Computed values

According to DFT (PBEsol), CuCd2Zn3O6 (space group R3, #146) has a heat of formation of -1.08 eV atom⁻¹.
At the r2SCAN meta-GGA level, Mg2SiGeO6 (space group C2/m, #12) shows a lowest q = 0 optical phonon frequency ν_opt (minus sign if imaginary) of 159.9 cm^-1, a direction-averaged optical dielectric constant of 3.411 and an isotropically averaged refractive index n(λ → ∞) of 1.847.
At the DFT-LDA level, Ta2Pd3Ag (space group P4mm) shows a density of states N(E) averaged over approximately E_F ± 0.2 eV of 0.567 states/eV per atom.
According to r²SCAN+D3(BJ), TiF (space group R-3m, #166) (under 1.5 GPa pressure) has a cell length a of 2.935 Å, a cell length c of 20.26 Å, a density of 4.407 g/cm^3, a ⟨d_NN⟩ of 2.086 Å, a distance from fluorine to the closest atom in its first coordination shell of 2.086 Å and a longest F bond length in the first coordination shell of 2.086 Å.